First-principles data

[r2SCAN+D3(BJ)] ordered Hg0.25Zn0.75Te0.75S0.25 in Cm: mean electron effective mass = 0.10 electron masses
[PBEsol] ScIn3BN5 in R3m: mean electron effective mass = 0.11 electron masses
[LDA] Ga2SSe2 in Imm2: mean electron effective mass = 0.14 electron masses
[r2SCAN] ordered Ge2.5Si0.5N4 in F-43m: mean electron effective mass = 0.36 electron masses
[PBEsol] Be2Mg2Se3Te in R3m (remark: doubtful): mean electron effective mass = 0.20 electron masses
[r2SCAN] MgHg2Se2Te in Imm2: mean electron effective mass = 0.05 electron masses
[PBEsol] SnGeSi8 in Cm (remark: doubtful: the gap is so narrow that the bands may be inverted): mean electron effective mass = 0.25 electron masses
[r2SCAN] CsAgBr2 in R-3m: mean electron effective mass = 0.32 electron masses
[PBEsol] Ca2Sc2O5 in P4/mmm: mean electron effective mass = 0.76 electron masses
[HLE17] ordered Sc0.5Ga0.25Al0.25N in P4/mmm: mean electron effective mass = 0.31 electron masses
[r2SCAN+D3(BJ)] In3Ga3S3Te2Se in P31m: mean electron effective mass = 0.19 electron masses
[optB86b-vdW] LaYV2O8 in I-4: mean electron effective mass = 2.13 electron masses
[HISS] Pb2Cl5F in I4mm: mean electron effective mass = 0.38 electron masses
[MVS] BaTeI in Immm (remark: doubtful): mean electron effective mass = 0.42 electron masses
[r2SCAN] ordered PbSnTe0.5S0.5Se in Pm (remark: doubtful: the gap is so narrow that the bands may be inverted): mean electron effective mass = 0.30 electron masses
[r2SCAN+rVV10] BaZrWO6 in P312: mean electron effective mass = 2.30 electron masses